First-principles data

[DFT-LDA] TaWN2 (space group P-6m2, No. 187), same cell size and shape as TaNbN2: DOS within ~0.2 eV of E_F = 0.450 states/eV per atom, mean Fermi speed = 5.198 10⁵ m/s
[DFT (PBE)] MoSTe, sheet, +2% uniaxial strain along a shortest lattice vector, other dimensions held (remark: doubtful): m_h* (harmonic average over directions) = 3.049 mₑ
[WC] ordered Ta0.5Nb0.5N (space group P3m1, No. 156): DOS within ~0.4 eV of E_F = 0.299 states/eV per atom
[DFT (PBE)] NiAgCu2 (space group R3m, No. 160), uniaxial strain ε = +2% along [0001]: mean atomic volume = 13 Å³ per atom